Simulation summary

## In3P2As (Cm), ordered Cm structure with 50% unlike-atom pairs
DFT-LDA results
remark: doubtful: the gap is so narrow that the bands may be crossed or inverted
computed band-gap energy: 0.07 eV

## ordered Ge0.25Si0.75C (Pmm2), at 4 GPa
DFT-LDA results
computed band-gap energy: 0.00 eV